Computed values

- clean Co(0001), reaction [C2H5O]* + HfCl4 → Cl* + [C2H5O]HfCl3 at a full inhibitor layer of ethanol (bound by EtOH → C2H5O* + ½ H2; 5.4 per nm²), lateral cell area 1.47 nm², under 10 Pa of gas: transition-state theory on rev-vdW-DF2//r²SCAN+rVV10 (remark: not checked against measurements; a lower path may exist; from a constrained structure, not a true saddle; the top may be a constrained point on the way into the layer; with estimated vibrations) log10 k_fwd (k_fwd in s⁻¹, adsorbed reactant) at 250 °C 3.2, log10 of the reactive sticking coefficient at 250 °C -11.3
- clean Cu(111), reaction [C4H11O3Si]* + HfCp(NMe2)3 → NMe2* + [C4H11O3Si]Hf(C5H5)(NMe2)2* (HfCp(NMe2)3 = (cyclopentadienyl)tris(dimethylamido)hafnium) at a full inhibitor layer of butyltrihydroxysilane (bound by Si(nBu)(OH)3 → SiC4H11O3* + ½ H2; 5.4 per nm²), lateral cell area 1.48 nm², under 10 Pa of gas: transition-state theory on rev-vdW-DF2//r²SCAN+rVV10 (remark: not checked against measurements; a surface atom is drawn up, over an unknown barrier; an inhibitor lifts off the surface, over an unknown barrier; from a constrained structure, not a true saddle; the reference layer relaxed to a lower form; with estimated vibrations) log10 k_fwd (k_fwd in s⁻¹, adsorbed reactant) at 250 °C -25.0
- amorphous SiO2 with 4.1 OH per nm², reaction O-[C3H9Si]* + Ru(EtCp)(dmpd) → O-Ru(EtCp)* + [C3H9Si]dmpd (Ru(EtCp)(dmpd) = (2,4-dimethylpentadienyl)(ethylcyclopentadienyl)ruthenium) at a full inhibitor layer of (dimethylamino)trimethylsilane (bound by SiMe3(NMe2) + H* → SiC3H9* + C2H7N; 2.8 per nm²), less one molecule per cell,, 1.45 nm² cell, gas at 10 Pa: transition-state theory on rev-vdW-DF2//r²SCAN+rVV10 (remark: not checked against measurements; a higher saddle may lie on the way; from a constrained structure, not a true saddle; one patch of a glass that a learned potential made; the slab has a lower form; with estimated vibrations) log10 k_fwd (k_fwd in s⁻¹, adsorbed reactant) at 250 °C -14.3
- wurtzite CoO(0001) with 5.7 bridging OH per nm² (a model of cobalt's native oxide), reaction Mo(NtBu)2(NMe2)2 → Mo(NtBu)2(NMe2)* + NMe2* (Mo(NtBu)2(NMe2)2 = bis(tert-butylimido)bis(dimethylamido)molybdenum), 1.40 nm² cell, gas at 10 Pa: transition-state theory on rev-vdW-DF2//r²SCAN+rVV10 (remark: this method missed its lab check on sticking probabilities; a lower path may exist; this method nearly closes the oxide's gap; with estimated vibrations) log10 k_fwd (k_fwd in s⁻¹, adsorbed reactant) at 250 °C 6.0
- clean TiN (100) facet, reaction NiCp2 → Ni(C5H5)* + C5H5* (NiCp2 = bis(cyclopentadienyl)nickel) at a full inhibitor layer of butanethiol (bound by BuSH → C4H9S* + ½ H2; 5.6 per nm²), lateral cell area 1.78 nm², under 10 Pa of gas: transition-state theory on optB88-vdW//r²SCAN+rVV10 (remark: not checked against measurements; from a constrained structure, not a true saddle; the inhibitors move aside, over an unknown barrier; the reference layer relaxed to a lower form; with estimated vibrations) log10 k_fwd (k_fwd in s⁻¹, adsorbed reactant) at 250 °C -51.4
- (0001) face of 4H-SiC with a single hydrogen atom on every outermost silicon, reaction Si-H* + Ru(PhEt)(Et-chd) → Si-Ru(PhEt)(Et-chd·H)* (Ru(PhEt)(Et-chd) = (1-ethyl-1,4-cyclohexadiene)(ethylbenzene)ruthenium), lateral cell area 0.98 nm², under 10 Pa of gas: transition-state theory on rev-vdW-DF2//r²SCAN+rVV10 (remark: this method missed its lab check on sticking probabilities; a lower path may exist; crowded by its periodic images; its electronic state is in doubt; on the hexagonally stacked one of this polytype's two terraces; the path was followed in a higher electronic state; the saddle may be that of another motion; with estimated vibrations) log10 k_fwd (k_fwd in s⁻¹, adsorbed reactant) at 250 °C -15.6
- model native oxide of Mo: a-MoO3, 4.1 OH nm⁻², reaction Hf(MeCp)2Me2 → Hf(MeCp)2Me* + Me* (Hf(MeCp)2Me2 = dimethylbis(methylcyclopentadienyl)hafnium), lateral cell area 1.46 nm², under 10 Pa of gas: transition-state theory on rev-vdW-DF2//r²SCAN+rVV10 (remark: this method missed its lab check on sticking probabilities; an upper limit; from a constrained structure, not a true saddle; one patch of a glass that a learned potential made; with estimated vibrations) log10 k_fwd (k_fwd in s⁻¹, adsorbed reactant) at 250 °C 3.7
- a-HfO2 slab with 6.7 surface OH per nm², reaction Hf(NMe2)4 → HfC8H24N4(H)* (in which the surface's O-H bond parts, with what it took from the surface in brackets; Hf(NMe2)4 = tetrakis(dimethylamido)hafnium) at a full inhibitor layer of butanoic acid (bound by nPrCOOH + OH* → C4H7O2* + H2O; 5.0 per nm²), less one molecule per cell,, lateral cell area 1.19 nm², under 10 Pa of gas: transition-state theory on ωB97M-V//r²SCAN+rVV10 (remark: not checked against measurements; one patch of a glass that a learned potential made; with estimated vibrations) log10 k_fwd (k_fwd in s⁻¹, adsorbed reactant) at 250 °C -0.3
- clean W(110), reaction [C4H9S]* + Mo(NMe2)4 → NMe2* + [C4H9S]Mo(NMe2)3 (Mo(NMe2)4 = tetrakis(dimethylamido)molybdenum) at a full inhibitor layer of butanethiol (bound by BuSH → C4H9S* + ½ H2; 6.1 per nm²), less one molecule per cell,, lateral cell area 1.48 nm², under 10 Pa of gas: transition-state theory on rev-vdW-DF2//r²SCAN+rVV10 (remark: not checked against measurements; from a constrained structure, not a true saddle; the reference layer relaxed to a lower form; with estimated vibrations) log10 k_fwd (k_fwd in s⁻¹, adsorbed reactant) at 250 °C -47.3
- clean Pt(111), reaction [C5H4N]* + Ru(tmm)(CO)3 → [C5H4N]Ru(tmm)(CO)2* + CO (Ru(tmm)(CO)3 = tricarbonyl(trimethylenemethane)ruthenium) at a full inhibitor layer of pyridine (bound by pyridine → C5H4N* + ½ H2; 4.2 per nm²), less one molecule per cell,, lateral cell area 1.67 nm², under 10 Pa of gas: transition-state theory on rev-vdW-DF2//r²SCAN+rVV10 (remark: not checked against measurements; from a constrained structure, not a true saddle; with estimated vibrations) log10 k_fwd (k_fwd in s⁻¹, adsorbed reactant) at 250 °C -24.6
- Ru(0001) with 1 ML of H in fcc hollow sites, reaction Ru(tmm)(CO)3 → Ru(CO)3* + tmm* (Ru(tmm)(CO)3 = tricarbonyl(trimethylenemethane)ruthenium), lateral cell area 1.01 nm², under 10 Pa of gas: transition-state theory on rev-vdW-DF2//r²SCAN+rVV10 (remark: this method missed its lab check on sticking probabilities; another reaction may be faster; the saddle may be that of another motion; with estimated vibrations) log10 k_fwd (k_fwd in s⁻¹, adsorbed reactant) at 250 °C -3.6
- clean Mo(110), reaction WCl5 → WCl4* + Cl*, lateral cell area 1.12 nm², under 10 Pa of gas: transition-state theory on optB88-vdW//r²SCAN+rVV10 (remark: r2SCAN+rVV10 missed its lab check on sticking probabilities; a lower path may exist; a structure isn't fully relaxed; with estimated vibrations) log10 k_fwd (k_fwd in s⁻¹, adsorbed reactant) at 250 °C 11.4
- bare c-TaN(100) (distorted), reaction HfCp2Cl2 → Hf(C5H5)Cl2* + C5H5* (HfCp2Cl2 = dichlorobis(cyclopentadienyl)hafnium), lateral cell area 1.54 nm², under 10 Pa of gas: transition-state theory on rev-vdW-DF2//r²SCAN+rVV10 (remark: this method missed its lab check on sticking probabilities; a higher saddle may lie on the way; a structure isn't fully relaxed; its electronic state is in doubt; the ideal slab's distortion is peculiar to this cell; the saddle covers only part of the step; with estimated vibrations) log10 k_fwd (k_fwd in s⁻¹, adsorbed reactant) at 250 °C 8.7
- a-Al2O3 slab with 7.2 surface OH per nm², reaction [C6H6N]* + InMe3 → Me* + [C6H6N]InMe2 (InMe3 = trimethylindium) at a full inhibitor layer of aniline (bound by aniline + OH* → C6H6N* + H2O; 4.5 per nm²), lateral cell area 1.11 nm², under 10 Pa of gas: transition-state theory on rev-vdW-DF2//r²SCAN+rVV10 (remark: not checked against measurements; one patch of a glass that a learned potential made; the slab has a lower form; with estimated vibrations) log10 k_fwd (k_fwd in s⁻¹, adsorbed reactant) at 250 °C -12.0
- hydroxylated monoclinic ZrO2(-111), with 4.5 bridging OH per nm², carrying the product of O-H* + Ru(PhEt)(Et-chd) → O-Ru(PhEt)(Et-chd·H)*, reaction Ru(PhEt)(Et-chd·H)* + H2 → Ru(Et-chd·H)(H2)* + PhEt (with further changes of bonds, with the co-reactant's H-H bond parted), lateral cell area 1.33 nm², under 10 Pa of gas: transition-state theory on rev-vdW-DF2//r²SCAN+rVV10 (remark: not checked against measurements; a lower path may exist; an unconfirmed saddle; other bonds change too; the saddle may be that of another motion; with estimated vibrations) log10 k_fwd (k_fwd in s⁻¹, adsorbed reactant) at 250 °C -2.6
- hydroxylated wurtzite ZnO(0001) (5.6 bridging OH/nm²), reaction Ru(EtCp)2 → Ru(EtCp)* + EtCp* (Ru(EtCp)2 = bis(ethylcyclopentadienyl)ruthenium) at a full inhibitor layer of (dimethylamino)trimethylsilane (bound by SiMe3(NMe2) + H* → SiC3H9* + C2H7N; 2.8 per nm²), lateral cell area 1.44 nm², under 10 Pa of gas: transition-state theory on optB88-vdW//r²SCAN+rVV10 (remark: not checked against measurements; from a constrained structure, not a true saddle; other bonds change too; the polar slab has an unscreened field; with estimated vibrations) log10 k_fwd (k_fwd in s⁻¹, adsorbed reactant) at 250 °C -42.4